At the ωB97M-V/C-PCM//B3LYP-D4 level, the aqueous cleavage of the Zn-Te bond of Zn(OH)(H2O)2-TeH (a cluster model of ZnTe) by water (3 further explicit waters, in pure water, hydrolysis) (remark: this method missed its lab check; the change with temperature is unreliable; the vibrations don't confirm a saddle; the metal has fewer neighbors than in many solids, so may react far more easily than its film; the metal may hold too few waters; ωB97M-V's barriers on metals are below measured ones) shows a log10 k (Eyring, per bond, k in s⁻¹, 80 °C, pure water) of 4.5 and a log10 k (Eyring, per bond, k in s⁻¹, 160 °C, pure water) of 5.1.
According to HSE06 on r2SCAN geometries, perfect 60° dislocation with an interstitial Na at its core, in elemental silicon in Fd3̄m (Burgers vector 1/2⟨110⟩, line along ⟨110⟩, glide plane (111), core structure: glide set, with a 5/7 ring and its core atoms paired along the line, one defect per 15.4 Å of line) (remark: the same calculation in r2SCAN missed its lab check) has a binding energy to the dislocation (positive = attractive) at a Fermi level 0.23 eV above the VBM of 1.92 eV and a binding energy to the dislocation (positive = attractive) at a Fermi level 0.73 eV above the VBM of 1.92 eV.
At the DD-RSH-CAM level, As-site P (P_As) in Al₂AsSb in P4̄m2 (alloy with an ordered atomic arrangement) shows a single stable charge state of the dopant of 0.00 e.
According to DFT (r2SCAN), C_O with added H near the a-Al₂O₃/a-InGaZn₄O₇ interface (within non-crystalline Al₂O₃, 0.3 Å from interface no. 1) (remark: one site in one model; a metastable level in HSE06; the same calculation in HSE06 missed its lab check) has an ε(+2/+1) − E_VBM, a-InGaZn₄O₇ of 0.51 eV and an ε(0/-1) − E_VBM, a-InGaZn₄O₇ of 1.03 eV.
According to r2SCAN+rVV10, a single Co adatom on θ-TaN(0001), with a full layer of NH in the places of the next N (remark: this method missed its lab check on metal adatoms; the program warned about an electronic state; the slab's magnetism may be an artefact; an idealized termination) has an atomic adsorption energy with respect to the isolated atom (negative means binding) of -2.953 eV.
At the HISS level, V_O with added H near the a-Al₂O₃/a-SiO₂ interface (within non-crystalline Al₂O₃, 5.2 Å from interface no. 1) (remark: one site in one model; shallow levels aren't counted; the passivant doesn't stay bonded at the defect; includes a wider rearrangement of the stack; its depth differs with its charge) shows an equilibrium trap charge state with EF at Ev of a-Al₂O₃ of 3 e and a thermodynamically stable charge state for EF at the a-Al₂O₃ CBM of -1 e.
At the DFT (r2SCAN) level, a Ga atom (bonded to 4 O; 3.04 Å from the defect) at an O vacancy holding one H (charge -1; as H on metal; the missing O was bonded to 1 Ga and 2 Zn; nearest metals Zn at 1.5 Å, Ga at 1.6 Å, Zn at 1.9 Å, Ga at 3.2 Å and Zn at 3.2 Å) in amorphous gallium zinc oxide with an atomic Ga:Zn ratio of 1:2 (remark: such values missed their lab check; a learned potential made the glass; metals trap two of the electrons, and in HSE06 such forms are almost never as stable as charge +1) shows a ⁷¹Ga quadrupolar coupling constant C_Q of 11.4 MHz and a ηQ of 0.44.
At the r2SCAN on HSE06 geometries level, a Mg–vacancy defect pair (Mg_C–V_C) in carbon in Fd3̄m (charge +1, spin 3/2, about C2h symmetry, nucleus: C with 3 C at 1.49 to 1.51 Å and 1 Mg at 2.10 Å, with the most spin, mean of 2 alike) (remark: a state with opposed spins is lower; the ground state is unsure) shows a Voronoi spin population of the atom of 0.496 electrons.
At the TASK on r2SCAN geometries level, InN (space group P6_3mc) doped with 8.9×10²⁰ cm⁻³ of Se replacing 2.78% of the N atoms (without spin-orbit coupling, periodic arrangement of neutral dopant atoms, undoped bulk r2SCAN cell dimensions) (remark: the same calculation in HSE06 missed its lab check) shows a Fermi energy EF above the valence-band maximum (VBM) of 2.108 eV, a blue shift of the absorption edge of 1.686 eV, an optical m* for n-type carriers of 0.391 m₀ and an unscreened plasma energy ħω_p of 1.77 eV.
At the r2SCAN+rVV10//rev-vdW-DF2 level, the reaction SiH2I2* → SiHI2* + H* on Si-terminated MnP-type RhSi(011) (axes b < a < c) precovered with 4.4 PF3 per nm² (lateral cell area: 1.58 nm²) (remark: not checked against measurements) shows an energy of reaction with all species adsorbed separately of -0.43 eV.
According to DD-RSH-CAM, K at an interstitial site (Kᵢ) in zinc-blende aluminum monophosphide in F4̄3m has a nearest-neighbour distance dNN of K (neighbour: Al), charge +1 of 2.61 angstrom.
According to RPBE ΔSCF on r2SCAN+rVV10 geometries, a C atom (bonded to 2 H, O and C; one of 4 alike) of intact adsorbed Si(OEt)4 on bare C54-phase TiSi₂(001) (θ = 0.64 nm⁻²) (remark: its lab check passed, but had no case like this; the thin slab distorts; the surface is metastable, as it has a lower form) has a C 1s BE (vs. EF, one-point calibration to experiment) of 286.58 eV.
According to hybrid DFT (HSE06), Zr on Se's site in free-standing monolayer 2H-WSe2 (remark: a lower bound, as the guest's own compounds aren't counted; not checked against measurements) has a W-rich formation energy for charge state q = 0, with zirconium supplied from its hcp metal of 1.55 eV and a Se-rich formation energy for charge state q = 0, with zirconium supplied from its hcp metal of 2.52 eV.
At the r2SCAN on HSE06 geometries level, an Al–O defect pair (Al_Y–Oᵢ) in cubic yttrium sesquioxide (charge +1, spin 1/2, on the Y site with 6 O at a mean 2.28 Å, about C1 symmetry, nucleus: Y with 7 O at 2.23 to 2.51 Å, 2.25 Å from the atom with the most spin) (remark: this charge is never the stable one; the isotropic part lacks core polarization) shows an isotropic hyperfine constant a of yttrium-89 of 5.49 MHz and an Y-89 axial HFCC b (A∥ = a_iso + 2b) of 0.30 MHz.
According to LAK on r2SCAN geometries, F-43m InP containing 6.1×10²⁰ cm⁻³ of Cl_P defects (3.12% of P sites) (periodic array of neutral dopants, at the undoped r2SCAN+rVV10 lattice, site symmetry m, no spin-orbit coupling) (remark: not checked against measurements; the host is distorted throughout the cell) has a ΔEV on doping (host-core aligned) of -0.016 eV, a spectral weight PKm(k) of the valence band edge state of 77 %, a chlorine character of the valence band edge of 1.6 %, a ΔEC on doping (host-core aligned) of 0.061 eV, a CBM spectral weight of 78 % and a fraction of the conduction band edge state on chlorine of 0.1 %.
At the PBEsol on rescaled r2SCAN geometries level, (100) cleavage through a layer of interstitial H in molybdenum in Im3̄m (hydrogen sheet concentration 2.52/nm², equivalent to 1 in every 4 primitive planar cells, neutral supercell, split at an interlayer distance of 1.58 Å) (remark: may be of another magnetic state) shows a relaxed ΔW_sep per H atom (bulk-to-surface E_seg, negative if embrittling) of -1.30 eV and a relative change in relaxed W_sep vs. the pure crystal of -7.5 %.
At the RPBE + harmonic transition-state theory on rescaled r2SCAN geometries and vibrations level, diffusion of interstitial Cl in gold in Fm3̄m (exposed to Cl₂ at 1 bar, extrapolated from infinite dilution, ignoring compound formation) (remark: not checked against measurements; the small cell strains the interstitial, raising its energy; the small cell strains the saddle, raising its energy; the barrier differs much at the rougher settings that chose the path) shows a base-10 logarithm of the permeability in atoms per meter per second at 100 °C of -28.5, a base-10 logarithm of the permeability in atoms per meter per second at 400 °C of -7.5 and a base-10 logarithm of the permeability in atoms per meter per second at 800 °C of 2.2.
According to PBEsol (partly with r2SCAN force constants) + T-matrix and Boltzmann transport, Sb-site S (S_Sb) in zinc-blende gallium(III) antimonide (q = +1, defect density 1×10²⁰ cm⁻³, without phonon-carrier scattering) (remark: the same calculation in r2SCAN missed its lab check on dopants that give free carriers; the host's gap nearly or wholly closes in this functional) has a mean phonon-defect scattering rate at 0.5 THz (mass perturbation only) of 0.035 ns⁻¹, a mean phonon-defect scattering rate at 1 THz (mass perturbation only) of 0.68 ns⁻¹, a mean phonon-defect scattering rate at 1.5 THz (mass perturbation only) of 7.2 ns⁻¹, a mean phonon-defect scattering rate at 2 THz (mass perturbation only) of 25 ns⁻¹ and a mean phonon-defect scattering rate at 3 THz (mass perturbation only) of 11 ns⁻¹.
At the DD-r2SCAN level, Ge-site Os (Os_Ge) in rutile germanium(IV) oxide (M_tot = 0 μ_B at q = +2, M_tot = 1 μ_B at q = +1) (remark: a lower electronic state was found; such values missed their lab check) shows an Eem^vert (e⁻ capture, initial q = +2) of 3.00 eV, an E_abs for electron photoemission to the conduction band from q = +1 (vertical) of 4.66 eV, a photon energy of vertical emission on hole capture at charge +1, if radiative of 0.34 eV and a Franck-Condon photoionization energy for hole release from charge +2 of 2.00 eV.
According to RPBE on r2SCAN geometries, Zr diffusion via vacancies in tungsten hemicarbide in P3̄1m (W sublattice, paired with V_W, rich limits at the elemental references or the onset of spontaneous vacancy formation, other compounds not considered) (remark: the same calculation in r2SCAN missed its lab check; diffusion in real samples may be far faster) has a diffusion activation energy at the equilibrium vacancy concentration under W-rich conditions of 4.36 eV and a diffusion activation energy at the equilibrium vacancy concentration under C-rich conditions of 4.31 eV.
At the PBEsol on HSE06 geometries level, Si-site Mn (Mn_Si) in zinc-blende GeSi (ordered alloy, -2 charge state, S = 5/2, approximately Td symmetry) shows a summed spin population Σρ(Ge) of 0.42 electrons, a summed spin population Σρ(Mn) of 4.12 electrons and a summed spin population Σρ(Si) of 0.46 electrons.
According to hybrid DFT (HSE06), a F–Sr defect pair (F_O–Sr_La) in hexagonal lanthanum sesquioxide in P3̄m1 (charge +1, spin 1/2, on the O site with 6 La at a mean 2.73 Å, about C1 symmetry, nucleus: Sr with 6 O at 2.38 to 2.83 Å and 1 F at 2.82 Å, part of the defect, 2.83 Å from the atom with the most spin) (remark: a lower, rearranged state exists; the isotropic part lacks core polarization) has an a_iso(⁸⁷Sr) of 3.98 MHz and a dipolar hyperfine coupling constant T of ⁸⁷Sr (A∥ = a_iso + 2T) of -0.74 MHz.
According to r2SCAN on HSE06 geometries, an Al–vacancy defect pair (Al_Mg–V_Mg) in rock-salt magnesium monoxide (charge 0, spin 1/2, about Cs symmetry, nucleus: Mg with 6 O at 2.03 to 2.15 Å, 2.15 Å from the atom with the most spin, mean of 2 alike) (remark: HSE06, which gave the structure, may spread the hole too far; its structure isn't quite that of the measured centre) has a ²⁵Mg quadrupolar coupling constant CQ of 2.60 MHz and a Voronoi spin population of the atom of -0.005 electrons.
At the optB88-vdW//rev-vdW-DF2 level, Al(N(CH₃)₂)3* + ZrF₄* → Al(N(CH₃)₂)3F* + ZrF₃* at the Al-terminated D0_23-type ZrAl₃(110) surface (remark: this method puts whole depositions too far uphill) shows an energy of reaction with all species adsorbed separately of 0.88 eV.